Computed values

[MACE-MPA-0+D3(BJ) (machine-learned potential)] monoclinic Mo3S4Te2 [Cm]: compression modulus = 65 GPa
[MACE-MPA-0 (machine-learned potential)] Rh2CdPb3 [Fmm2]: compression modulus = 77 GPa
[GGA-PBEsol] Mg2CdZnO4 [Pm]: compression modulus = 121 GPa
[PET-MAD-S 1.6 (machine-learned potential)] Si7GeC3Sn3 [Cm]: compression modulus = 88 GPa